Simulation summary

With r2SCAN+rVV10, we obtain for non-crystalline tungsten lead tellurium oxide (W<sub>0.4</sub>Pb<sub>0.22</sub>Te<sub>0.38</sub>O<sub>2.18</sub>) (remark: a learned potential made the glass) a harmonic specific heat at 500 K of 0.348 J/g·K and a harmonic specific heat at 600 K of 0.360 J/g·K.
Calculations on non-crystalline zirconium hafnium titanium lutetium oxide (Zr<sub>0.46</sub>Hf<sub>0.24</sub>Ti<sub>0.16</sub>Lu<sub>0.14</sub>O<sub>1.93</sub>) with r2SCAN+rVV10 (remark: a learned potential made the glass) yield a harmonic specific heat at 100 K of 0.150 J/g·K, a harmonic specific heat at 150 K of 0.231 J/g·K, a harmonic specific heat at 200 K of 0.294 J/g·K, a harmonic specific heat at 250 K of 0.341 J/g·K, a harmonic specific heat at 300 K of 0.375 J/g·K and a harmonic specific heat at 400 K of 0.419 J/g·K.